Computed values

PtPd$_{2}$ [P-3m1] (biaxially strained by +3% in the (0001) plane) was studied in SevenNet-0 (machine-learned potential), where its total energy per atom referenced to zero strain equals 24.25 meV per atom and its mean in-plane stress σ$_{∥}$ (positive = tensile) equals 7.403 GPa. MgSc2HfN4 [P2/m] was studied in HSE06, where its computed energy gap equals 0.74 eV. Mg5SSe4 [I4/mmm] (+1.5% biaxial strain in the (001) plane) was studied in r²SCAN, where its a-axis lattice constant equals 3.894 Å, its c equals 26.85 Å, its density equals 3.830 g/cm^3, its avg. NN distance r$_{NN}$ equals 2.653 Å, its shortest Se nearest-neighbour distance equals 2.645 Å and its longest center-to-vertex distance in the Se coordination polyhedron equals 2.760 Å. SrSnS$_{2}$ [Cm] was studied in vdW-DF, where its CBM effective mass equals 0.22 m₀. ordered HfSe$_{1.5}$Te$_{0.5}$ [Cm] (pressurized to 4 GPa) was studied in r2SCAN+D3(BJ), where its D(E) averaged from about 0.2 eV below to about 0.2 eV above E$_{F}$ equals 0.070 states/eV per atom. Within WC, Si$_{7}$C [P-4m2] (ε$_{biax}$ = +1% in the (001) plane, all other strains zero) is found to have a computed energy gap of 0.00 eV. AuAs [Cmcm] was studied in LDA (remark: doubtful: it relaxed to a cell whose proportions differ from the given one's by over 8%), where its intraband plasma frequency ω$_{p}$ (isotropic average) equals 6.131 eV and its ρ$_{0λ}$ averaged over transport directions equals 11.35 10⁻¹⁶ Ω m². WTi$_{3}$CN [Amm2] was studied in HISS, where its D(E) averaged from about 0.2 eV below to about 0.2 eV above E$_{F}$ equals 0.381 states/eV per atom.